With r2SCAN+rVV10, we obtain for monoclinic HfZrO₄(001) [ferroelectric hafnia (100)] deposited on tetragonal ZnGa₂S₄(100) a W_sep of 1.28 J/m^2, a shortest distance across the interface of 1.79 Å and an interfacial dipole shift of -0.768 eV. Calculations on cubic ZrMo₂(110) deposited on cubic Sc₃InN(110) with r2SCAN+rVV10 yield a W_sep of 3.34 J/m^2, a shortest distance across the interface of 2.24 Å and a contact potential difference Φ(ZrMo₂) − Φ(Sc₃InN) of 1.23 eV. Calculations on I-43d Bi4Ge3O12(110) on Fm-3m MgO(100) with r2SCAN+rVV10 with HSE06 band edges yield a VBO (Bi₄Ge₃O₁₂ − MgO) of 0.0762 eV and a CBO (Bi₄Ge₃O₁₂ − MgO) of -2.03 eV. Calculations on cubic Ca₆O₈Ti (Fm-3m) with GW (G0W0 from r2SCAN) yield a calculated VBM–CBM gap of 6.07 eV. With r2SCAN+rVV10 with HSE06 band edges, we obtain for cubic Ta(100) deposited on hexagonal InGaO₃(10-12) (remark: this method failed a lab check: a barrier's change between two metals on one substrate) an electron injection barrier of -0.219 eV and a hole injection barrier of 3.52 eV. With r2SCAN with HSE06 band edges, we obtain for Ho on SiGe(110) (remark: 4f levels left out) an electron injection barrier of 0.556 eV and a hole injection barrier of 0.479 eV. Calculations on tetragonal CuGaTi₂ (P4/mmm) with r2SCAN meta-GGA yield a bulk modulus B_0 of 130 GPa. Calculations on tetragonal BaS₃(100) deposited on cubic InP(111)B with r2SCAN+rVV10 yield a W_sep of 1.40 J/m^2, a shortest distance across the interface of 2.13 Å and an interfacial dipole shift of -0.715 eV.